Simulation summary

compound  space group  system  functional  remark  result
CdZn4Te5  #156  -  DFT-r2SCAN  -  ordinary refractive index 2.745; refractive index for light polarized along the c axis 2.788
Sr3MoO6  #148  -  DFT-r2SCAN  -  Mo–O nearest-neighbor distance 1.93 Å; Sr–O nearest-neighbor distance 2.46 Å
CuGe2P3  #9  electrons as charge carriers  r²SCAN + spin-orbit coupling  The undoped crystal's own electrons and holes change the coefficient by 10 μV/K or more up to 10¹⁸ per cm³ at 300 K, up to 10¹⁹ at 600 K and up to 10²⁰ at 900 K, and the second set's often at heavier doping and lower temperature too. Those values hang on the gap, and on giving electrons and holes the same relaxation time. r2SCAN usually makes a gap too narrow. HSE06 gives these bands a gap of 0.64 eV  thermopower at 300 K for a doping level of 1e+18 cm⁻³ -318 μV K⁻¹; thermopower at 300 K for a doping level of 1e+19 cm⁻³ -166 μV K⁻¹; thermopower at 300 K for a doping level of 1e+20 cm⁻³ -59 μV K⁻¹; thermopower at 300 K for a doping level of 1e+21 cm⁻³ -41 μV K⁻¹
Ca2InAlS5  #36  -  DFT-r2SCAN  -  powder SHG coefficient 2.93 pm/V; largest nonlinear optical coefficient d with fundamental and second harmonic polarised in the same direction 5.06 pm/V; Miller δ 0.032 pm/V
LaAlO3  Cmcm  at 600 K  DFT-r2SCAN  -  cubic-to-harmonic force ratio in percent at classical thermal displacements 20; percent of heat-carrying phonon scattering due to four-phonon processes 10; 100 × κC/(κP + κC) 26
Pb7SnTe8  #225  -  DFT-r2SCAN  -  thermal expansion contribution to the band gap temperature coefficient at 300 K 0.15 meV/K; thermal-expansion term of the zero-point band-gap renormalisation 9 meV; band gap shift at 300 K due to zero-point and thermal lattice expansion 47 meV
In3SbS6  #11  positive charge carriers (holes)  r²SCAN + spin-orbit coupling  -  thermopower at 300 K for a doping level of 1e+18 cm⁻³ 624 μV K⁻¹; thermopower at 300 K for a doping level of 1e+19 cm⁻³ 426 μV K⁻¹; thermopower at 300 K for a doping level of 1e+20 cm⁻³ 229 μV K⁻¹; thermopower at 300 K for a doping level of 1e+21 cm⁻³ 68 μV K⁻¹
Ti2FePtSb2  #122  600 K  DFT-r2SCAN  -  κ_lat 4.9 W m-1 K-1; kL (no isotope scattering) 4.9 W m-1 K-1; lattice thermal conductivity including grain-boundary scattering (100 nm grains) 3.3 W m-1 K-1; lattice contribution to the thermal diffusivity 2.2 mm²/s; volumetric heat capacity at constant volume 2.22 MJ/(m³ K); mode-heat-capacity-weighted average anharmonic linewidth as a percentage of frequency 1.1